Simulation summary

HSE06+D3(BJ) run on tantalum diselenide (TaSe₂) in Fmm2, ε_biax = +2% in the (010) plane finished: D(E) averaged from about 0.2 eV below to about 0.2 eV above E_F = 0.640 states/eV per atom, average Fermi velocity = 3.403 10⁵ m/s, E_strained − E_unstrained = 11.88 meV atom⁻¹, mean in-plane stress σ_∥ (positive = tensile) = 4.505 GPa